formula	space group	case	method	remark	result
Sn$_{4}$Zn(110) surface	Ccce, orthorhombic	11.3 Å film	SG4	-	mean density of states in a window of roughly ±0.2 eV centred on E$_{F}$ 0.392 states/eV per atom
IrNbTaTi(110) surface	F$\bar{4}$3m, cubic	6.7 Å film	DFT (LDA)	-	mean density of states in a window of roughly ±0.2 eV centred on E$_{F}$ 1.204 states/eV per atom
FeMn$_{4}$Ta$_{5}$(110) surface	P4/mmm, tetragonal	4.3 Å film	DFT-HSE06	-	mean density of states in a window of roughly ±0.2 eV centred on E$_{F}$ 0.570 states/eV per atom; largest atomic spin magnetic moment 3.165 Bohr magnetons
AlCoFe$_{4}$	P4/mmm, tetragonal	-	r2SCAN+rVV10	-	mean density of states in a window of roughly ±0.2 eV centred on E$_{F}$ 0.559 states/eV per atom; spin polarization near E$_{F}$ -44.34 %; largest atomic spin magnetic moment 2.912 Bohr magnetons
Cr$_{4}$Mo$_{3}$V$_{2}$(10$\bar{1}$0) surface	P$\bar{3}$m1, trigonal	7.3 Å film	HSEsol	-	mean density of states in a window of roughly ±0.2 eV centred on E$_{F}$ 0.596 states/eV per atom
PdSn(11$\bar{2}$0) surface	P6$_{3}$/mmc, hexagonal	4.1 Å film	DFT-HSE06	doubtful	mean density of states in a window of roughly ±0.2 eV centred on E$_{F}$ 0.511 states/eV per atom
Ge$_{3}$MoSiW	Cm, monoclinic	-	DFT-r2SCAN	-	mean density of states in a window of roughly ±0.2 eV centred on E$_{F}$ 0.137 states/eV per atom
Pd2CuAl	I4/mmm	(100) surface, 8.0 Å film	vdW-DF2	doubtful	mean density of states in a window of roughly ±0.2 eV centred on E$_{F}$ 0.371 states/eV per atom
CP$_{2}$Sc$_{4}$(010) surface	Pbam, orthorhombic	5.2 Å film	DFT-PBEsol	-	mean density of states in a window of roughly ±0.2 eV centred on E$_{F}$ 1.096 states/eV per atom
Zr2AlN	R-3m	-	r2SCAN+rVV10	-	mean density of states in a window of roughly ±0.2 eV centred on E$_{F}$ 0.358 states/eV per atom; mean magnitude of the group velocity on the Fermi surface 4.982 10⁵ m/s
GeMoSi$_{3}$W(010) surface	Cmcm, orthorhombic	4.0 Å film	DFT-r2SCAN	-	mean density of states in a window of roughly ±0.2 eV centred on E$_{F}$ 0.903 states/eV per atom
FeTi$_{2}$(100) surface	I4/mmm, tetragonal	8.9 Å film	DFT-PBEsol	-	mean density of states in a window of roughly ±0.2 eV centred on E$_{F}$ 1.290 states/eV per atom; spin polarization near E$_{F}$ -10.44 %; largest atomic spin magnetic moment 1.465 Bohr magnetons
half-Heusler BiPdYb(110) surface	-	9.4 Å film	DFT-r2SCAN	doubtful	mean density of states in a window of roughly ±0.2 eV centred on E$_{F}$ 5.096 states/eV per atom
C$_{3}$N$_{2}$Ti$_{6}$(110) surface	C2/m, monoclinic	4.3 Å film	SG4	-	mean density of states in a window of roughly ±0.2 eV centred on E$_{F}$ 0.636 states/eV per atom
CoPt$_{2}$Rh$_{6}$(100) surface	C2/m, monoclinic	21.6 Å film	DFT-r2SCAN	-	mean density of states in a window of roughly ±0.2 eV centred on E$_{F}$ 1.264 states/eV per atom; spin polarization near E$_{F}$ 1.97 %; largest atomic spin magnetic moment 2.349 Bohr magnetons
Ca3PdAl3Ge2	P-62m	(10-10) surface, 12.0 Å film	DFT-PBEsol	-	mean density of states in a window of roughly ±0.2 eV centred on E$_{F}$ 0.544 states/eV per atom
Hf2TaSSe5	Cm	sheet, 2 layers	DFT-r2SCAN	-	mean density of states in a window of roughly ±0.2 eV centred on E$_{F}$ 0.314 states/eV per atom
CuPd$_{4}$(110) surface	I4/mmm, tetragonal	7.7 Å film	r2SCAN+D3(BJ)	-	mean density of states in a window of roughly ±0.2 eV centred on E$_{F}$ 1.456 states/eV per atom
C$_{2}$InPTi$_{4}$(11$\bar{2}$0) surface	P$\bar{6}$m2, hexagonal	6.2 Å film	DFT-HSE06	-	mean density of states in a window of roughly ±0.2 eV centred on E$_{F}$ 0.439 states/eV per atom
BGaTa$_{4}$(101) surface	P4/mcc, tetragonal	9.6 Å film	DFT (LDA)	-	mean density of states in a window of roughly ±0.2 eV centred on E$_{F}$ 0.728 states/eV per atom
Ga$_{2}$Ge$_{4}$Ir$_{4}$Sr	-	(001)-oriented film, about 9 Å thick (on the ordered crystal's own axes)	DFT-PBEsol	-	mean density of states in a window of roughly ±0.2 eV centred on E$_{F}$ 0.421 states/eV per atom
CaY3Zr2N6	C2/m	(100) surface, 21.3 Å film	DFT-PBEsol	-	mean density of states in a window of roughly ±0.2 eV centred on E$_{F}$ 0.136 states/eV per atom
NTiZr(100) surface	Pmn2$_{1}$, orthorhombic	6.3 Å film	DFT-r2SCAN	-	mean density of states in a window of roughly ±0.2 eV centred on E$_{F}$ 0.919 states/eV per atom
Si$_{6}$TaVW	Fmm2, orthorhombic	-	r2SCAN+D3(BJ)-ATM	-	mean density of states in a window of roughly ±0.2 eV centred on E$_{F}$ 0.284 states/eV per atom
Ga$_{2}$In$_{3}$Sn$_{2}$(110) surface	C2/m, monoclinic	9.1 Å film	LDA (VWN)	-	mean density of states in a window of roughly ±0.2 eV centred on E$_{F}$ 0.418 states/eV per atom
CaNNiP(100) surface	P4/nmm, tetragonal	5.4 Å film	DFT (LDA)	-	mean density of states in a window of roughly ±0.2 eV centred on E$_{F}$ 0.329 states/eV per atom
Mo2GaC	R3m	(11-20) surface, 6.0 Å film	DFT-HSE06	-	mean density of states in a window of roughly ±0.2 eV centred on E$_{F}$ 0.555 states/eV per atom
Co$_{2}$GePSr(100) surface	I4mm, tetragonal	7.5 Å film	DFT-PBEsol	-	mean density of states in a window of roughly ±0.2 eV centred on E$_{F}$ 0.732 states/eV per atom
GdAg2	I4/mmm	-	DFT-HSE06	-	mean density of states in a window of roughly ±0.2 eV centred on E$_{F}$ 0.339 states/eV per atom; spin polarization near E$_{F}$ 7.96 %; largest atomic spin magnetic moment 7.128 Bohr magnetons
Sc3Au2Ga4	C2/m	(001) surface, 21.9 Å film	DFT-HSE06	-	mean density of states in a window of roughly ±0.2 eV centred on E$_{F}$ 0.319 states/eV per atom
KPrS$_{2}$	R$\bar{3}$m, rhombohedral	-	DFT-PBEsol	doubtful	mean density of states in a window of roughly ±0.2 eV centred on E$_{F}$ 1.592 states/eV per atom
HfMnRhTi(110) surface	P4mm, tetragonal	4.4 Å film	DFT-PBEsol	-	mean density of states in a window of roughly ±0.2 eV centred on E$_{F}$ 1.115 states/eV per atom; spin polarization near E$_{F}$ -31.11 %; largest atomic spin magnetic moment 1.788 Bohr magnetons